First-principles data

Formula & System & Functional & Remark & Result \\
\hline
4H-SiC(0001), with one H on each top Si atom & reaction Si-H* + MoF6 → Si-F* + MoHF5, 0.98 nm² cell & r²SCAN+rVV10 & not checked against measurements; on the hexagonally stacked one of this polytype's two terraces & energy change of reaction from isolated reactants to adsorbed products -0.45 eV; energy of the separated products relative to the separated reactants -0.08 eV; energy cost of desorbing the volatile by-product 0.37 eV \\
bare W(110) & reaction LaCp3 → C15H14La* + H* (by C-H scission; LaCp3 = tris(cyclopentadienyl)lanthanum) at a full inhibitor layer of (dimethylamino)trimethylsilane (bound by SiMe3(NMe2) → SiC5H14N* + ½ H2; 2.0 per nm²), less one molecule per cell,, 1.48 nm² cell & rev-vdW-DF2//r²SCAN+rVV10 & not checked against measurements & energy change of reaction from isolated reactants to adsorbed products -2.98 eV \\
clean TiN (100) facet & reaction C6H18NSi2* → CH3* + C5H15NSi2* at a full inhibitor layer of hexamethyldisilazane (bound by SiMe3(NHSiMe3) → Si2C6H18N* + ½ H2; 1.7 per nm²), slab cell with a surface area of 1.78 nm² & optB88-vdW//r²SCAN+rVV10 & r2SCAN+rVV10 missed its lab check on layers' densities and losses; the products may lie far above their lowest places & reaction energy excluding product desorption 0.92 eV \\
non-crystalline Si3N4 with areal densities of 4.3 F and 4.3 NH per square nanometre & reaction Hf(MeCp)2Me(OMe) → Hf(MeCp)2(OMe)* + Me* (opening one of the surface's Si-N bonds; Hf(MeCp)2Me(OMe) = methoxo(methyl)bis(methylcyclopentadienyl)hafnium), slab cell with a surface area of 1.16 nm² & rev-vdW-DF2//r²SCAN+rVV10 & not checked against measurements; its edge-sharing tetrahedra may be unusually reactive; one patch of a glass that a learned potential made; the slab has a lower form & energy change of reaction from isolated reactants to adsorbed products -1.12 eV \\